Calculated properties

r2SCAN+rVV10 gives PtS2 on Mo0.25W0.75S2 a binding energy between the layers of 16.1 meV/Å^2, an interlayer distance of 3.41 Å and an interface dipole of 0.0182 eV. r2SCAN+rVV10 predicts that monolayer In2Se3-oct stacked on monolayer WSeS has a binding energy between the layers of 15.5 meV/Å^2, an interlayer distance of 3.40 Å and an interface dipole of 0.127 eV. r2SCAN+rVV10 gives monolayer PdSe2 stacked on monolayer MoSSe a binding energy between the layers of 16.1 meV/Å^2, an interlayer distance of 3.37 Å and an interface dipole of 0.0322 eV. r2SCAN+rVV10 gives BiOI on MoO3 (remark: unreliable, as it has next to no gap) a binding energy between the layers of 8.28 meV/Å^2, an interlayer distance of 3.21 Å and an interface dipole of -0.530 eV. r2SCAN+rVV10 predicts that PtSe2 on MoTe2 has a binding energy between the layers of 16.1 meV/Å^2, an interlayer distance of 3.65 Å and an interface dipole of 0.167 eV. r2SCAN+rVV10 gives monolayer MoTeS stacked on monolayer PtTeSe a binding energy between the layers of 16.5 meV/Å^2, an interlayer distance of 3.27 Å and an interface dipole of 0.0378 eV. r2SCAN+rVV10 predicts that ZrS2 on WTeS has a binding energy between the layers of 15.5 meV/Å^2, an interlayer distance of 3.35 Å and an interface dipole of 0.0440 eV. r2SCAN+rVV10 predicts that monolayer Sb2Te2Se stacked on monolayer MoSi2N4 has a binding energy between the layers of 16.2 meV/Å^2, an interlayer distance of 3.54 Å and an interface dipole of 0.127 eV. r2SCAN+rVV10 predicts that WSSe on HfSSe has a binding energy between the layers of 15.9 meV/Å^2, an interlayer distance of 3.52 Å and an interface dipole of -0.0737 eV. r2SCAN+rVV10 gives monolayer BiTeBr stacked on monolayer antimonene (remark: unreliable, as it has next to no gap) a binding energy between the layers of 10.4 meV/Å^2, an interlayer distance of 3.59 Å and an interface dipole of 0.123 eV. r2SCAN+rVV10 gives Mo0.25W0.75S2 on PtSSe a binding energy between the layers of 16.0 meV/Å^2, an interlayer distance of 3.44 Å and an interface dipole of 0.0343 eV. r2SCAN+rVV10 gives SiH on HfSe2 a binding energy between the layers of 8.68 meV/Å^2, an interlayer distance of 2.73 Å and an interface dipole of -0.0264 eV. r2SCAN+rVV10 gives WSe2 on ZrS2 a binding energy between the layers of 15.7 meV/Å^2, an interlayer distance of 3.43 Å and an interface dipole of -0.117 eV.